Calculated properties

## Nb2MoSe6 (niobium molybdenum selenide) (P-1), neutral native Nb interstitial (Nb_i), calculated in a cell of 36 atoms
HSE06+D3(BJ) results
density of states within about 0.4 eV of the Fermi level: 0.229 states/eV per atom

## Co5Pd intermetallic (P4/mmm), (110) facet, 5.4 Å thick
DFT-PBEsol results
magnetic moment: 1.54 μB/atom

## Pt2InS3 (platinum indium sulfide) (P-3m1), Cd atom occupying an In lattice site (Cd_In), doped with 25% cadmium
rSCAN results
density of states within about 0.4 eV of the Fermi level: 0.233 states/eV per atom

## Nb4N5 (I4/m), (110) surface, 4.8 Å film
DFT-PBEsol results
density of states within about 0.2 eV of the Fermi level: 0.348 states/eV per atom

## ScZr4In5 intermetallic (P4/mmm), (110) facet, 8.8 Å thick
PET-OMat-S (machine-learned potential) results
surface energy: 1.11 J/m2

## half-Heusler NiScSb(110) surface (F-43m), 8.5 Å thick
DFT (LDA) results
ionization potential: 3.84 eV

## Hf2Ti4In3 intermetallic (C2/m), neutral In antisite on the Ti site (In_Ti) (next to 2 Hf, 4 In and 6 Ti), 27-atom supercell, elemental reference states
DFT (r2SCAN) results
formation energy: -0.11 eV

## Cr2Fe intermetallic (Fmmm), (001) facet, 11.9 Å thick
DFT-PBEsol results
magnetic moment: 0.67 μB/atom

## Sr2PdAg (P4/mmm), Mg substituting for Sr, 1 in 16
DFT (r2SCAN) results
density of states within about 0.4 eV of the Fermi level: 0.446 states/eV per atom

## D019 Ir3Mo
OFR2 results
density of states within about 0.4 eV of the Fermi level: 0.634 states/eV per atom

## Ti4GeN2 (Cmcm), In substituting for Ge, 1 in 6
hybrid DFT (HSE06) results
density of states within about 0.4 eV of the Fermi level: 0.345 states/eV per atom

## SrPSe3 (P21/c)
DFT-PBEsol results
formation energy: -0.97 eV/atom

## MgV4O10 (magnesium vanadium oxide) (Amm2)
DFT (LDA) results
density of states within about 0.4 eV of the Fermi level: 0.260 states/eV per atom
spin polarisation near the Fermi level: 69.09 %
largest spin moment on one atom: 0.730 μB

## TeSe2 (C2), neutral O interstitial (O_i), calculated in a cell of 24 atoms
r²SCANh results
calculated widest gap near the Fermi level: 1.252 eV
calculated gap between filled and empty levels: 1.252 eV

## BaPdO3 (P63mc), (11-20) surface, 11.3 Å film
mBEEF results
ionization potential: 5.15 eV

## Ga5PAs3Sb (Cm), (010) surface, 8.1 Å film
HISS+SOC results
calculated smallest direct gap: 2.003 eV